With r2SCAN+U, we obtain for MnSc2TeO8 in Cmmm, orthorhombic a Mn root mean square displacement (1D RMSD) at 0 K of 0.035 Å, a Sc root mean square displacement (1D RMSD) at 0 K of 0.040 Å, a Te root mean square displacement (1D RMSD) at 0 K of 0.027 Å and an O root mean square displacement (1D RMSD) at 0 K of 0.054 Å.
With r2SCAN+U, we obtain for Tutton salt Rb2Mn(SO4)2·6H2O a Rb root mean square displacement (1D RMSD) at 0 K of 0.058 Å, a Mn root mean square displacement (1D RMSD) at 0 K of 0.053 Å, a H root mean square displacement (1D RMSD) at 0 K of 0.138 Å, a S root mean square displacement (1D RMSD) at 0 K of 0.051 Å and an O root mean square displacement (1D RMSD) at 0 K of 0.075 Å.
Calculations on Ba6N3HCl2 in P-3m1 with r2SCAN+rVV10 yield a Ba root mean square displacement (1D RMSD) at 0 K of 0.041 Å, a N root mean square displacement (1D RMSD) at 0 K of 0.079 Å, a H root mean square displacement (1D RMSD) at 0 K of 0.172 Å and a Cl root mean square displacement (1D RMSD) at 0 K of 0.063 Å.
With r2SCAN+U, we obtain for Mn3Cr2Si3O12 in Ia-3d, cubic a Mn root mean square displacement (1D RMSD) at 0 K of 0.047 Å, a Cr root mean square displacement (1D RMSD) at 0 K of 0.035 Å, a Si root mean square displacement (1D RMSD) at 0 K of 0.039 Å and an O root mean square displacement (1D RMSD) at 0 K of 0.053 Å.
Calculations on KPt2S3 in R-3m, rhombohedral with r²SCAN yield a K root mean square displacement (1D RMSD) at 0 K of 0.073 Å, a Pt root mean square displacement (1D RMSD) at 0 K of 0.032 Å and a S root mean square displacement (1D RMSD) at 0 K of 0.048 Å.
With r2SCAN+U, we obtain for MoO(PO4) in Cc a Mo root mean square displacement (1D RMSD) at 0 K of 0.033 Å, a P root mean square displacement (1D RMSD) at 0 K of 0.039 Å and an O root mean square displacement (1D RMSD) at 0 K of 0.059 Å.
Calculations on In2Se3 in R-3c, rhombohedral with r2SCAN+rVV10 yield an In root mean square displacement (1D RMSD) at 0 K of 0.043 Å and a Se root mean square displacement (1D RMSD) at 0 K of 0.043 Å.
With r²SCAN, we obtain for CaIr2O6 in Pnma a Ca root mean square displacement (1D RMSD) at 0 K of 0.046 Å, an Ir root mean square displacement (1D RMSD) at 0 K of 0.025 Å and an O root mean square displacement (1D RMSD) at 0 K of 0.054 Å.
Calculations on MnSnF6 in R-3, rhombohedral with r2SCAN+U yield a Mn root mean square displacement (1D RMSD) at 0 K of 0.046 Å, a Sn root mean square displacement (1D RMSD) at 0 K of 0.036 Å and a F root mean square displacement (1D RMSD) at 0 K of 0.069 Å.
Calculations on NiAl2S4 in P4122 with r²SCAN yield a Ni root mean square displacement (1D RMSD) at 0 K of 0.044 Å, an Al root mean square displacement (1D RMSD) at 0 K of 0.050 Å and a S root mean square displacement (1D RMSD) at 0 K of 0.048 Å.
With r2SCAN+U, we obtain for NiZrF6 in R-3, rhombohedral a Ni root mean square displacement (1D RMSD) at 0 K of 0.041 Å, a Zr root mean square displacement (1D RMSD) at 0 K of 0.036 Å and a F root mean square displacement (1D RMSD) at 0 K of 0.068 Å.
Calculations on YGaSi in Imma, orthorhombic with r²SCAN yield an Y root mean square displacement (1D RMSD) at 0 K of 0.039 Å, a Ga root mean square displacement (1D RMSD) at 0 K of 0.045 Å and a Si root mean square displacement (1D RMSD) at 0 K of 0.051 Å.
Calculations on Ca4As2Te in Fd-3m with r2SCAN+rVV10 yield a Ca root mean square displacement (1D RMSD) at 0 K of 0.056 Å, an As root mean square displacement (1D RMSD) at 0 K of 0.047 Å and a Te root mean square displacement (1D RMSD) at 0 K of 0.046 Å.
With r2SCAN+rVV10, we obtain for Ba3In2P4 in C2/c a Ba root mean square displacement (1D RMSD) at 0 K of 0.043 Å, an In root mean square displacement (1D RMSD) at 0 K of 0.040 Å and a P root mean square displacement (1D RMSD) at 0 K of 0.054 Å.
Calculations on conichalcite CaCu(AsO4)(OH) with r²SCAN yield a Ca root mean square displacement (1D RMSD) at 0 K of 0.049 Å, a Cu root mean square displacement (1D RMSD) at 0 K of 0.042 Å, a H root mean square displacement (1D RMSD) at 0 K of 0.123 Å, an As root mean square displacement (1D RMSD) at 0 K of 0.035 Å and an O root mean square displacement (1D RMSD) at 0 K of 0.059 Å.
Calculations on ScZn12 in I4/mmm with r²SCAN yield a Sc root mean square displacement (1D RMSD) at 0 K of 0.049 Å and a Zn root mean square displacement (1D RMSD) at 0 K of 0.048 Å.
With r²SCAN, we obtain for Cs2AuH5 in I4mm a Cs root mean square displacement (1D RMSD) at 0 K of 0.054 Å, an Au root mean square displacement (1D RMSD) at 0 K of 0.045 Å and a H root mean square displacement (1D RMSD) at 0 K of 0.160 Å.
Calculations on Ac2NI2Cl in Ibam, orthorhombic with r2SCAN+rVV10 yield an Ac root mean square displacement (1D RMSD) at 0 K of 0.032 Å, a N root mean square displacement (1D RMSD) at 0 K of 0.058 Å, an I root mean square displacement (1D RMSD) at 0 K of 0.045 Å and a Cl root mean square displacement (1D RMSD) at 0 K of 0.054 Å.
With r2SCAN+U, we obtain for CsMnGa2(PO4)3·2H2O in C2/c, monoclinic a Cs root mean square displacement (1D RMSD) at 0 K of 0.047 Å, a Mn root mean square displacement (1D RMSD) at 0 K of 0.046 Å, a Ga root mean square displacement (1D RMSD) at 0 K of 0.037 Å, a H root mean square displacement (1D RMSD) at 0 K of 0.143 Å, a P root mean square displacement (1D RMSD) at 0 K of 0.041 Å and an O root mean square displacement (1D RMSD) at 0 K of 0.062 Å.
With r2SCAN+rVV10, we obtain for hexagonal GaS a Ga root mean square displacement (1D RMSD) at 0 K of 0.044 Å and a S root mean square displacement (1D RMSD) at 0 K of 0.050 Å.
With r²SCAN, we obtain for InAlRuO6 in P-31c, trigonal an In root mean square displacement (1D RMSD) at 0 K of 0.033 Å, an Al root mean square displacement (1D RMSD) at 0 K of 0.045 Å, a Ru root mean square displacement (1D RMSD) at 0 K of 0.030 Å and an O root mean square displacement (1D RMSD) at 0 K of 0.053 Å.
With r²SCAN, we obtain for Ba3ScIrO6 in R-3c a Ba root mean square displacement (1D RMSD) at 0 K of 0.035 Å, a Sc root mean square displacement (1D RMSD) at 0 K of 0.039 Å, an Ir root mean square displacement (1D RMSD) at 0 K of 0.026 Å and an O root mean square displacement (1D RMSD) at 0 K of 0.057 Å.
Calculations on BiTeCl in P63mc, hexagonal with r2SCAN+rVV10 yield a Bi root mean square displacement (1D RMSD) at 0 K of 0.038 Å, a Te root mean square displacement (1D RMSD) at 0 K of 0.041 Å and a Cl root mean square displacement (1D RMSD) at 0 K of 0.064 Å.
Calculations on Mg2Ga2SeS4 in P-3m1, trigonal with r2SCAN+rVV10 yield a Mg root mean square displacement (1D RMSD) at 0 K of 0.059 Å, a Ga root mean square displacement (1D RMSD) at 0 K of 0.044 Å, a Se root mean square displacement (1D RMSD) at 0 K of 0.042 Å and a S root mean square displacement (1D RMSD) at 0 K of 0.052 Å.
With r2SCAN+U, we obtain for Mg14CoFeO16 in P4/mmm, tetragonal a Mg root mean square displacement (1D RMSD) at 0 K of 0.047 Å, a Co root mean square displacement (1D RMSD) at 0 K of 0.038 Å, a Fe root mean square displacement (1D RMSD) at 0 K of 0.039 Å and an O root mean square displacement (1D RMSD) at 0 K of 0.051 Å.
Calculations on Mn2SnS6 in C2/m, monoclinic with r2SCAN+rVV10 yield a Mn root mean square displacement (1D RMSD) at 0 K of 0.043 Å, a Sn root mean square displacement (1D RMSD) at 0 K of 0.039 Å and a S root mean square displacement (1D RMSD) at 0 K of 0.050 Å.
Calculations on Rb2PtAs2 in Cmcm, orthorhombic with r2SCAN+rVV10 yield a Rb root mean square displacement (1D RMSD) at 0 K of 0.055 Å, a Pt root mean square displacement (1D RMSD) at 0 K of 0.041 Å and an As root mean square displacement (1D RMSD) at 0 K of 0.048 Å.
Calculations on Mo6Co7 in R-3m with r²SCAN yield a Mo root mean square displacement (1D RMSD) at 0 K of 0.036 Å and a Co root mean square displacement (1D RMSD) at 0 K of 0.039 Å.
Calculations on Hf3TiO8 in P-1, triclinic with r²SCAN yield a Hf root mean square displacement (1D RMSD) at 0 K of 0.027 Å, a Ti root mean square displacement (1D RMSD) at 0 K of 0.039 Å and an O root mean square displacement (1D RMSD) at 0 K of 0.053 Å.
Calculations on AgSi2BO6 in C2/c, monoclinic with r²SCAN yield an Ag root mean square displacement (1D RMSD) at 0 K of 0.050 Å, a Si root mean square displacement (1D RMSD) at 0 K of 0.040 Å, a B root mean square displacement (1D RMSD) at 0 K of 0.051 Å and an O root mean square displacement (1D RMSD) at 0 K of 0.058 Å.
With r²SCAN, we obtain for DyIrSi in Pnma, orthorhombic a Dy root mean square displacement (1D RMSD) at 0 K of 0.032 Å, an Ir root mean square displacement (1D RMSD) at 0 K of 0.030 Å and a Si root mean square displacement (1D RMSD) at 0 K of 0.047 Å.
Calculations on RbDy2CuSe4 in Cmcm, orthorhombic with r2SCAN+rVV10 yield a Rb root mean square displacement (1D RMSD) at 0 K of 0.049 Å, a Dy root mean square displacement (1D RMSD) at 0 K of 0.036 Å, a Cu root mean square displacement (1D RMSD) at 0 K of 0.052 Å and a Se root mean square displacement (1D RMSD) at 0 K of 0.043 Å.